pristine aluminum (111) substrate, surface Al atom (bonded to 7 Al, and to F of the adsorbate; 0.3 Å above the adsorbate-free surface's top heavy atom) beside intact adsorbed WF6, coverage 0.91 per nm² by r2SCAN ΔSCF on r2SCAN+rVV10 geometries (remark: its lab check passed, but had no case like this; partly dissociated, with a bond stretched by over 18%; at best metastable, as a reacted form is lower) -> core-level Al 2p3/2 binding energy (from the Fermi level, calibrated to one measured line) 73.23 eV, core-level Al 2p3/2 binding-energy shift (relative to the substrate's own line) 0.58 eV, initial-state part of the Al 2p3/2 shift (relative to the substrate's own line) 0.46 eV, final-state (screening) part of the Al 2p3/2 shift (relative to the substrate's own line) 0.12 eV
clean Ge(100)-p(2×2) with buckled dimers, Zr atom (in C6H18N3Zr; bonded to 3 N, and to 2 Ge of the surface) of the adsorbed product of the step Zr(NMe2)4 → Zr(NMe2)3* + NMe2*, coverage 0.78 per nm² by r2SCAN on r2SCAN+rVV10 geometries (remark: the product may have lower forms; less sure, as electrons probably drifted into a level that the hole pulls down) -> Bader charge of Zr (with the core hole, counting its charge) 1.84 e, adsorbate's gain of Bader electrons with the core hole (which overstates the charge transfer) 0.65
In-Ga-Zn oxide (amorphous, 5:1:3 metal atomic ratio), In atom (with a share of the trapped electrons; neighbours O at 2.17, 2.20, 2.34, 2.41 and 2.56 Å; nearest metal In at 3.03 Å; 1.94 Å from the defect) at an O vacancy (charge 0; the missing O was bonded to 2 In, 1 Ga and 1 Zn; nearest metals In at 1.7 Å, In at 1.9 Å, Zn at 2.6 Å, Ga at 3.2 Å and Ga at 3.3 Å) by r2SCAN ΔSCF (remark: not checked against measurements; a learned potential made the glass) -> core-level In 3d binding-energy shift (relative to its element's mean in the defect-free film) -0.09 eV
the first transition state in the aqueous cleavage of the Si-Si bond of SiH(OSiH3)(SiH3)-SiH3 (a cluster model of silicon's native oxide) by water (helped by NH3), 3 further explicit waters, etchant at 1 mol/L, associative path; at this point: Si-O forms and H transfer by ωB97M-V/SMD//B3LYP-D4 -> Si-Si Wiberg bond order (bond to the leaving group) 0.96, intrinsic atomic orbital charge on the central Si 0.68 e, intrinsic atomic orbital charge on the leaving Si 0.36 e, Si-O Wiberg bond order (forming bond) 0.16
α-Al2O3 (0001) (hydroxylated, bridging OH: 15.3 nm⁻²), C atom (bonded to 3 H and C; one of 6 alike) of intact adsorbed In(acac)3, coverage 0.73 per nm² by PBEsol ΔSCF on r2SCAN+rVV10 geometries (remark: its lab check passed, but had no case like this) -> core-level C 1s binding energy (from the vacuum level of the adsorbate-free surface, calibrated to one measured line) 289.53 eV
pre-reaction complex of the gas-phase protonolysis MoOCl3 + CH3CH(CH3)OH → MoO(CH3CH(CH3)O)Cl2 + HCl, doublet by ωB97X-D3(BJ) -> H-Cl distance (bond that the reaction forms) 2.48 Å, H-Cl Mayer bond order (bond that the reaction forms) 0.03
pristine (0001) surface of hexagonal La2O3, ordered monolayer of the thiol C18H38S (R-SH → RS* + H*, R = octadecyl, H* on a surface anion), 4.99 molecules per nm², 2 per cell by rev-vdW-DF2 (remark: this kind of calculation missed its lab check; such tilts were far too large; includes a rearrangement of the surface) -> mean tilt of the tails from the surface normal 39 degrees
gaseous NbO(OH)(OiPr)2, name: hydroxodiisopropoxooxoniobium by binary-encounter-Bethe (BEB) theory on Hartree-Fock orbitals with an ωB97M-V threshold (remark: not checked against measurements) -> total electron-impact ionization cross section at 100 eV 24.4 Å², total electron-impact ionization cross section at 200 eV 20.3 Å², total electron-impact ionization cross section at 500 eV 12.3 Å², total electron-impact ionization cross section at 1000 eV 7.59 Å²